Computed values

Crystal  Space group  Case  Theory  Remark  Ionization energy [eV]
As2GaIn5Sb4 (100) surface  C2  slab thickness = 20.1 Å  HISS  -  5.06
C4Hf2SiZr (11-20) surface  P3m1  slab thickness = 5.2 Å  DFT-HSE06  -  3.93
Cu2O2S2Sr2Zn (100) surface  I4/mmm  slab thickness = 6.0 Å  r2SCAN+D3(BJ)-ATM  -  3.77
FrCrSe2 (francium chromium selenide)  -  slab cut parallel to the (11-20) plane, film thickness ~8 Å, plane indexed on the ordered lattice, Na replacing the outermost Fr atoms  DFT-HSE06  -  4.54
IrBiSe  P21/c  (001) surface, 9.5 Å film  BEEF-vdW  -  4.76
Ga2NP  -  slab cut parallel to the (110) plane, thickness: approx. 9 Å, indexing: ordered cell  DFT-HSE06  -  5.84
BaTiS4  C2/c  (001) surface, 11.1 Å film  DFT-HSE06  -  5.79
Cs2HPbSb (010) surface  P2_1/m  slab thickness = 13.9 Å  DFT-PBEsol  -  2.77
GaAlB2P4  Cm  (010) surface, 8.7 Å film  vdW-DF-cx  -  5.50
Sr2RuH6 (strontium ruthenium hydride)  Fm-3m  (111) face, slab thickness = 13.0 Å  r2SCAN+SOC  -  3.34
InAlS2  C2/m  (110) surface, 10.1 Å film  DFT (LDA)  -  4.84
Br2HK (11-20) surface  P6_3/mmc  slab thickness = 10.2 Å  r2SCAN+rVV10  -  6.75
LiMgInO3  Imm2  (010) surface, 4.3 Å film  DFT-PBEsol  -  5.44
As2Ge2Sr  R-3m  freestanding sheet, 1-layer slab  DFT (LDA)  -  4.61
Sr-Mg-Bi compound SrMg2Bi2  C2/m  (110) face, slab thickness = 9.0 Å  r2SCAN+D4  -  4.55
Ge3Si  P21/m  (110) surface, 10.1 Å film, hydrogen-capped  DFT-r2SCAN  -  4.70
BaAgP  P63/mmc  (11-20) surface, 11.1 Å film  DFT-r2SCAN  -  3.43
AgP2S6V  -  Sb substituting for P (Sb_P) in a sheet, substituted fraction x = 1/4  r2SCAN+D3(BJ)-ATM  not the ground state; doubtful  6.18
IrPS3Se  C2/m  freestanding sheet, 1-layer slab  rev-vdW-DF2  -  5.77
S4Se2SnW2  -  freestanding sheet  DFT-PBEsol  doubtful  5.43
In2Ga2S5Se  C2  (100) surface, 18.6 Å film  DFT (LDA)  doubtful: the cells may differ in a second way, such as a distortion that only some of them made, so their differences needn't come from the stated change  6.13
LiCl2 (lithium chloride)  P-1  (100) face, slab thickness = 10.5 Å  SG4  -  6.93
BiNSr3 (11-20) surface  P6_3/mmc  slab thickness = 7.2 Å  PBEsol+D3(BJ)  -  1.69
CdAs2  P21/c  (001) surface, 12.3 Å film  DFT-HSE06  -  5.27
K3VO4 (potassium vanadium oxide)  I-42m  (100) face, slab thickness = 13.9 Å  DFT-r2SCAN  -  5.04
ordered Sr0.5Ca0.5Te2 (100) surface  P4/nbm  slab thickness = 10.3 Å  DFT (LDA)  -  5.02
Bi2SSe2  R3m  sheet, 3 layers  r2SCAN+D3(BJ)  doubtful  6.38
ordered Sr0.5Ca0.5I2  P2/m  freestanding sheet, layer count 2  r2SCAN+D3(BJ)  -  7.02
BaWO4  P21/m  (001) surface, 7.3 Å film  DFT-HSE06  -  6.99
Si (010) surface  P2_1/m  hydrogen-terminated film, 7.7 Å thick  DFT-PBEsol  -  5.09
In3Ga2As3Sb2  Imm2  (010) surface, 4.3 Å film  r2SCAN+D3(BJ)  -  4.72
AgCuS  Pnma  (100) surface, 7.9 Å film  DFT-PBEsol  -  3.67